* Ga2Cu3Y (space group Cmmm), Ag on the Cu site (AgCu) (8-fold site), 1 out of 18: DFT (r2SCAN) substitution energy 0.51 eV
* Ba3Os2RuRh3P6 (space group F222): DFT (r2SCAN) density 7.671 g/cm³, mean distance to the nearest neighbour 2.545 Å, lattice constant a 5.640 Å, lattice constant b 12.59 Å, lattice constant c 16.92 Å, mean distance from Ru to its 4 nearest neighbours 2.335 Å
* Co4VHf (space group F-43m): DFT-PBEsol lattice constant a 6.612 Å
* InCo2Nb2 (space group P4/mbm), (101) surface, 4.2 Å thick film: HISS work function 3.58 eV
* ordered Sn0.4Ge0.6S0.4Se0.6 (space group Cm), neutral vacant Sn site (VSn) (next to 2 S and 4 Se), calculated in a cell of 50 atoms: N12 computed widest gap near the Fermi level 0.232 eV, computed gap between filled and empty levels 0.000 eV
* VZrO4 (space group C2/m), neutral interstitial Ar atom (Ar(i)), calculated in a cell of 36 atoms: r2SCAN+rVV10 (remark: doubtful) computed widest gap near the Fermi level 1.819 eV
* ZnCa3Sr (space group Cm), (010) surface, 4.1 Å thick film: DFT-PBEsol surface energy 0.54 J/m²
* Zr7TaC4N4 (space group Pm), Hf substituting for Zr (site 5 of 7), 7.14% Hf: optB86b-vdW density of states within about 0.4 eV of the Fermi level 0.317 states/eV per atom
* Ir6Hf5Mg (space group C2/m), Pt on the Ir site (PtIr) (next to 6 Hf, 4 Ir and 2 Mg), 1 out of 12: DFT (r2SCAN) lattice constant a 8.359 Å, lattice constant b 13.13 Å, lattice constant c 4.354 Å, mean distance from the doped site to its 12 nearest neighbours 2.915 Å, change in volume per atom 0.128 %
* AlCr (space group Pnma), (010) surface, 8.3 Å thick film: PBEsol+DMFT largest lasting moment of a d shell in the paramagnet 1.591 μB, largest instantaneous moment of a d shell 2.628 μB, mass enhancement of the quasiparticles 2.090
* Cs2PbCl2Br2 (space group I4/mmm), (100) surface, 5.6 Å film: DFT (LDA) (remark: doubtful: it includes the strain energy of another functional's geometry) surface energy 0.15 J/m²
* In2Al3N5 (space group C2), neutral N vacancy (next to 2 Al), 30-atom cell, from the pure elements: DFT (r2SCAN) formation energy 3.83 eV
* Ga5InTe3Se3 (space group Cm), 2D form, layer count 1: r2SCAN+D3(BJ) (remark: doubtful) ionization energy 5.44 eV
* IrTaSr (space group P4/nmm), (100) surface, 9.0 Å thick film: DFT (r2SCAN) surface energy 1.48 J/m²
* ordered InAs0.375Sb0.625 (space group R3m), neutral vacant In site (VIn) (site 6 of 8), 48-atom supercell, elemental reference states: PET-OMat-S (machine-learned potential) formation energy 2.03 eV
* Au2InSb (space group P-6m2), neutral Au-on-In antisite (AuIn), calculated in a cell of 32 atoms: DFT (r2SCAN) density of states within about 0.4 eV of the Fermi level 0.302 states/eV per atom
* Mg2MnIr5B2 (space group P4/mbm), neutral Ir-on-Mn antisite, 40-atom cell, from the pure elements: DFT (r2SCAN) (remark: not the ground state; doubtful: it includes the strain energy of another functional's geometry) formation energy 1.90 eV
* W7Ti (space group P4/mmm), Hf on the Ti site (HfTi), 1 out of 4: optB88-vdW density of states within about 0.4 eV of the Fermi level 0.436 states/eV per atom
* AlZn4Cu3Y2 (space group P-4m2), neutral Al interstitial (Al(i)), 40-atom supercell, elemental reference states: SOGGA (remark: doubtful: it includes the strain energy of another functional's geometry) formation energy 0.40 eV
* Pd3Te (space group I-4), (110) surface, 14.4 Å thick film: HSE03 density of states within about 0.2 eV of the Fermi level 0.306 states/eV per atom
* NiRhFeMo (space group I-4m2), (100) surface, 5.5 Å thick film: DFT (r2SCAN) density of states within about 0.2 eV of the Fermi level 0.878 states/eV per atom, spin polarisation near the Fermi level -14.32 %, largest spin moment on one atom 3.185 μB
* IrCr (space group P4/mmm), (101) surface, 8.6 Å thick film: hybrid DFT (HSE06) work function 5.15 eV
* Re2Mo3S7Te3 (space group Cm), 2D form, 2L: rVV10 cleavage energy 0.51 J/m²
* TaNbW2Se8 (space group P3m1): DFT-PBEsol density of states within about 0.4 eV of the Fermi level 0.382 states/eV per atom
* Al4GaAg2 (space group R-3m): hybrid DFT (HSE06) computed band gap 0.00 eV
* Ga2ZnPt2 (space group P-3m1): hybrid DFT (HSE06) bulk modulus 149 GPa
* GeS2 (space group Fdd2), (100) surface, 11.9 Å thick film: hybrid DFT (HSE06) (remark: doubtful: the cells may differ in a second way, such as a distortion that only some of them made, so their differences needn't come from the stated change) ionization energy 6.88 eV
* AuV5 (space group P2/m): DFT (LDA) density of states within about 0.4 eV of the Fermi level 1.056 states/eV per atom
* Ni2ZrMg, film with its surfaces parallel to the (110) planes, approximately 9 Å thick, with In on the outermost Mg sites: DFT-PBEsol work function 4.01 eV
* GeSeTe (space group Pmm2): HSE06+D3(BJ) density of states within about 0.2 eV of the Fermi level 0.200 states/eV per atom, mean Fermi velocity 5.215 10⁵ m/s
* tetragonal NbGdO4, (101) surface, 4.7 Å thick film: HISS electron affinity 1.08 eV
* Sn8IrCa2 (space group P4/mmm), Y on the Ca site (YCa), 1 out of 8: DFT (r2SCAN) density of states within about 0.4 eV of the Fermi level 0.356 states/eV per atom